With HSE06@PBE, we obtain for PbAg₂GeO₄ (P-6m2, hexagonal) a calculated band gap of 1.3 eV. With DFT-LDA, we obtain for calcium aluminum telluride (Ca₂Al₂Te₅) (P-3m1, trigonal) a calculated band gap of 0.4 eV. Calculations on Cu₃CS₄ (I-42m, tetragonal) (uniaxially strained by +1% along [001], zero transverse strain) with HSE yield a calculated band gap of 0.0 eV. Calculations on intermetallic Ag₃RhCo₆ (P3m1, trigonal) with HSEsol yield a calculated band gap of 0.0 eV. With HSE, we obtain for corundum-type Ta₂Mg₄O₉ (P-3c1, trigonal) ((0001) in-plane biaxial strain of +1.5%, no out-of-plane cell relaxation) a calculated band gap of 5.8 eV. With HSE12s, we obtain for sodium uranium oxide (NaUO₄) (R-3m, rhombohedral) ((0001) biaxial strain, ε = +3.6%) a calculated band gap of 0.0 eV. With r2SCAN+D3(BJ), we obtain for C28H14F2N4 (P-1) a calculated band gap of 0.3 eV. Calculations on intermetallic Sr₂Zn₃Ga₄Pb (P-4m2, tetragonal) (uniaxially strained by +1.6% along [110], zero transverse strain) with mBEEF yield a calculated band gap of 0.0 eV. With HSEsol, we obtain for alpha-B (R-3m) a calculated band gap of 2.0 eV. Measurements on B (phase not stated) find a band gap of 1.55 eV (298 K). Calculations on ScCu3O6 (Cmmm) (-0.5% uniaxial strain along [010]) with r²SCAN yield a calculated band gap of 0.0 eV. Calculations on ordered Ta₀.₅Nb₀.₅As (Imm2, orthorhombic) ((001) biaxial strain, ε = -1.2%) with HSE yield a calculated band gap of 0.0 eV. Calculations on magnesium tin mercury sulfide (Mg₂SnHg₂S₅) (R3m, rhombohedral) with HSE yield a calculated band gap of 0.0 eV.